Simulation summary

* adsorbed CHCCH(CH)O on Ir(100): rev-vdW-DF2 minimum bond length from adsorbed-species carbon to surface iridium 2.05 angstrom, minimum bond length from adsorbed-species oxygen to surface iridium 2.11 angstrom, intra-adsorbate C–H bond length 1.10 angstrom, longest C-C bond length in the adsorbate 1.54 angstrom, intra-adsorbate C–O bond length 1.47 angstrom